Simulation summary

- Pt₂SSe₃ [P3m1], neutral S vacancy (V_S), relative to the pure elements, supercell of 24 atoms: TPSS (remark: doubtful: it includes the strain energy of another functional's geometry) energy of formation 1.53 eV
- In₂GaAlN₄ [P3m1], neutral antisite In on the Ga sublattice (In_Ga), relative to the pure elements, supercell of 32 atoms: PET-OMat-S (machine-learned potential) energy of formation 1.10 eV
- SnHf2SiO8 [Imm2], neutral Hf vacancy (site 2 of 2), 24-atom cell, from the pure elements: PBE (remark: doubtful: it includes the strain energy of another functional's geometry) energy of formation 15.82 eV
- PbCdSeTe [R3m], neutral Te vacancy (V_Te), relative to the pure elements, supercell of 28 atoms: PET-OMat-S (machine-learned potential) energy of formation 1.31 eV
- GeSi₉ [Cm], neutral antisite Ge on the Si sublattice (Ge_Si) (site 2 of 9), 30-atom supercell, Si-rich conditions: PET-OMAD-S (machine-learned potential) energy of formation -0.01 eV
- CoCl2, neutral Co vacancy in a sheet, 36-atom cell, Cl-rich: PET-OMat-S (machine-learned potential) energy of formation -1.07 eV
- half-Heusler TiCoSb, neutral antisite Ti on the Sb sublattice (Ti_Sb), relative to the pure elements, supercell of 24 atoms: PBEsol energy of formation 2.82 eV
- Ge₃Si₂C [Cm], neutral C vacancy (V_C) (next to 1 Ge and 3 Si), relative to the pure elements, supercell of 36 atoms: PET-OMat-S (machine-learned potential) energy of formation -0.39 eV
- MgZn₅O₆ [P3m1], neutral O vacancy (V_O) (site 1 of 6), relative to the pure elements, supercell of 36 atoms: PBE energy of formation 3.74 eV
- W₂B [I4/mcm], neutral W vacancy (V_W), -2% biaxial (001) strain, 24-atom supercell, B-rich conditions: PET-OMat-S (machine-learned potential) energy of formation 2.07 eV
- CsRbClI [P4mm], neutral Cl-on-I antisite, 32-atom cell, from the pure elements: PET-OMat-S (machine-learned potential) energy of formation -0.96 eV
- Zn₂SeTe [P3m1], neutral Zn vacancy (V_Zn) (next to 1 Se and 3 Te), relative to the pure elements, supercell of 36 atoms: PBE (remark: doubtful) energy of formation 2.05 eV
- TaNbP₂ [Imm2], neutral antisite Ta on the Nb sublattice (Ta_Nb), relative to the pure elements, supercell of 36 atoms: MACE-MPA-0 (machine-learned potential) energy of formation 0.23 eV
- W₂Mo₂Se₃Te₅ [P3m1], neutral W vacancy (V_W) (next to 6 Te), relative to the pure elements, supercell of 36 atoms: rev-vdW-DF2 energy of formation 2.62 eV
- CdZn₄O₅ [Cm], neutral O vacancy (V_O) (site 4 of 5), relative to the pure elements, supercell of 30 atoms: PBEsol energy of formation 3.91 eV
- alpha-Ti [P6₃/mmc], neutral interstitial B atom (Bᵢ), relative to the pure elements, supercell of 36 atoms: PBE energy of formation -0.28 eV